DFT results

Formula	System	Functional	Remark	Result
Ti-doped t-Hf$_{0.75}$Zr$_{0.25}$O$_2$ (P42/nmc, 6.25% Ti on cation sites)	fully relaxed Hf$_{23}$Zr$_7$Ti$_2$O$_{64}$ supercell, one special quasi-random structure	r²SCAN+rVV10	-	average Bader charge of Ti 2.33 e; average Bader charge of Hf 2.74 e; average Bader charge of Zr 2.70 e; average Bader charge of O -1.35 e
the aqueous cleavage of the Ge-Ge bond of GeH2(GeH3)-GeH3 (a cluster model of germanium) by HF	2 further explicit waters, etchant at 1 mol/L, direct path with no adduct	ωB97M-V/SMD//B3LYP-D4	this method missed its lab check; ωB97M-V's barriers for Ge and SiGe are far above those from measured etch rates	maximum Gibbs energy rise from the reactants or any minimum to a later transition state at 25 °C 173.1 kJ/mol; log10(k$_{Eyring}$/s⁻¹) per bond at 25 °C with 1 mol/L etchant -17.5; common logarithm of the per-bond second-order rate constant k$_2$ in L mol⁻¹ s⁻¹ (Eyring theory, 25 °C, infinite dilution) -17.5
SiH$_2$Cl$_2$ on clean TiC(100)	adsorbed without dissociation, 0.82/nm²	r²SCAN+rVV10	at best metastable, as a reacted form is lower in r2SCAN+rVV10	total Bader charge summed over the adsorbate atoms, net of nuclear charge -0.02 e; ΔΦ$_{ads}$ 0.47 eV
argutite (GeO$_2$)	missing Ge atom (v$_{Ge}$), total magnetization (μB): 1 for q = -3, 0 for q = -4	HISS	such barriers missed their lab check, and real ones can be far lower	height of the crossing point above the initial-state minimum in the configuration coordinate diagram, electron capture at q = -3 0.06 eV; Marcus activation energy for electron capture by the defect in charge state -3 0.08 eV; Marcus barrier for hole capture in charge state -4 0.17 eV
hydrolysis of Ti(OH)$_3$–OTi(OH)$_3$ (a cluster mimicking TiO$_2$) at the Ti–O bond promoted by NH$_3$(aq)	hydrolytic pathway, 1 M etchant, 3 added explicit waters	B3LYP-D4/C-PCM	this method missed its lab check; B3LYP-D4 and ωB97M-V disagree, so the saddle may be misplaced; the metal has fewer neighbors than in many solids, so may react far more easily than its film; the metal may hold too few waters; ωB97M-V's barriers on metals are below measured ones; forms with a further bridge, which can be much lower, were left out	free-energy increase ΔG at 25 °C between the two states identified by ωB97M-V as setting the barrier 62.0 kJ/mol
bare Si(100) p(2x2) slab with tilted dimers	one impact of a neutral 25 eV Ne atom, 0° off normal, aimed 0.1 Å from the uppermost Si, initial line of flight 0.10 Å from top Si and 1.82 Å from Si at depth 1.4 Å, T$_{sub}$ = 0 K	r²SCAN molecular dynamics	one trajectory, not a mean	projectile–Si d$_{min}$ over the whole run 1.16 Å; highest recoil energy among the slab's silicon atoms 20.45 eV
cleavage of the Si–O bond by aqueous OH⁻ in the Si(OH)F$_2$-OSiH$_3$ cluster model of SiO$_2$	microsolvated by 4 extra waters, 1 mol/L etchant, associative route	ωB97M-V/SMD//B3LYP-D4	this method missed its lab check	maximum Gibbs energy rise from the reactants or any minimum to a later transition state at 25 °C 64.5 kJ/mol; log10(k$_{Eyring}$/s⁻¹) per bond at 25 °C with 1 mol/L etchant 1.5
GaMe3 adsorbed on α-quartz SiO2(0001) with 9.7 F per nm²	adsorbed without dissociation, 0.70/nm²	r²SCAN+rVV10	-	surface distortion energy 0.01 eV; E$_{def}$(adsorbate) 0.01 eV; ΔE$_{int}$ of the deformed adsorbate and slab -0.39 eV; nonlocal dispersion contribution to the adsorption energy -0.23 eV